Crystal	Case	Functional	Remark	0 K thermochemical limit for the reaction [eV]
gas-phase dissociative electron attachment e⁻ + Zr(allyl)Cl3 → ZrCl3⁻ + allyl	-	PBE0-D3(BJ)//ωB97X-D3(BJ)	not checked against measurements; a ground state's spin is unsure	1.39
gas-phase reaction e + SiFClI → SiFCl + I⁺ + 2e	-	ωB97M-V//ωB97X-D3(BJ)	not checked against measurements	11.38
gas-phase dissociative electron attachment e⁻ + In(OMe)3 → In(OMe)2⁻ + OCH3	-	PBE0-D3(BJ)//ωB97X-D3(BJ)	not checked against measurements	0.12
gas-phase dissociative ionization e⁻ + GaF3(py) → GaF2(py) + F⁺ + 2 e⁻	py: pyridine	PBE0-D3(BJ)//ωB97X-D3(BJ)	not checked against measurements	22.92
the gas-phase ion-pair formation e⁻ + Se(tBu)Cl → SeCl⁻ + tBu⁺ + e⁻	-	ωB97M-V//ωB97X-D3(BJ)	not checked against measurements	6.73
gas-phase reaction e + SbOCl → SbO + Cl⁺ + 2e	-	B2GP-PLYP-D3(BJ)//ωB97X-D3(BJ)	not checked against measurements	16.23
the gas-phase dissociative electron attachment e⁻ + IrHF2 → IrHF⁻ + F	-	r2SCAN-D4//ωB97X-D3(BJ)	not checked against measurements	2.46
gas-phase dipolar dissociation e⁻ + AuCl(NH₃) → AuCl⁻ + NH₃⁺ + e⁻	-	B2GP-PLYP-D3(BJ)//ωB97X-D3(BJ)	not checked against measurements	9.95
dissociative (e,2e) reaction of gas-phase CuH leading to H⁺ and atomic Cu	-	ωB97M-V//ωB97X-D3(BJ)	not checked against measurements	16.22
gas-phase dissociative electron attachment e⁻ + MoO2Cl2(OMe2) → MoO2Cl2⁻ + Me2O	-	B2GP-PLYP-D3(BJ)//ωB97X-D3(BJ)	not checked against measurements	-1.84
gas-phase dissociative ionization e⁻ + SiF3(OSiMe3) → SiF2(OSiMe3)⁺ (rearranged) + F + 2 e⁻	-	r2SCAN-D4//ωB97X-D3(BJ)	not checked against measurements	12.92
ion-pair production in the gas phase (e + AlO(OH) → Al(OH)⁺ + O⁻ + e)	-	B2GP-PLYP-D3(BJ)//ωB97X-D3(BJ)	not checked against measurements	11.88